DFT results

Within v2-sregTM, rhombohedral CNTiZr in R3m (-0.8% uniaxial strain along [1-100]) is found to have a D(E) averaged from about 0.2 eV below to about 0.2 eV above EF of 0.303 states/eV per atom and an avg. Fermi velocity vF of 6.563 10⁵ m/s.
tetragonal As4Ca2HgMg in I-4m2 (on the lattice of Ba2MgHgAs4) was studied in mBEEF, where its D(E) averaged from about 0.2 eV below to about 0.2 eV above EF equals 0.235 states/eV per atom.